DFT results

| Crystal | Case | Theory | Remark | Result |
|---|---|---|---|---|
| Mo-site P in the (112)[1-10] symmetric tilt GB of MoSi2 (C11b) | 1.22 solute atoms per nm² | PBEsol + Landauer transport | the same calculation in r2SCAN missed its lab check on pure metals' clean boundaries; may not be converged; sensitive to the cell, as the crystal has few channels | specific resistance added to the clean boundary's 6.5 fΩ m²; specific resistance 20.2 fΩ m²; mean electron reflection probability 74.4 %; Landauer conductance per area 0.03691 ×10¹⁵ S/m² |
| interstitial C at the asymmetric 104° grain boundary (2 -3 5)/(-1 0 -1) in MnP-type NiSi | site ranked 104 of 147 from the most stable by a learned potential, 0.79 solute atoms per nm² | LAK + Landauer transport | the same calculation in r2SCAN missed its lab check on pure metals' clean boundaries; may depend on the cell's size; may not be converged | specific resistance added to the clean boundary's 0.2 fΩ m²; specific resistance 2.21 fΩ m²; mean electron reflection probability (incident from the (2 -3 5) grain) 55.2 %; mean electron reflection probability (incident from the (-1 0 -1) grain) 58.3 %; Landauer conductance per area 0.2573 ×10¹⁵ S/m² |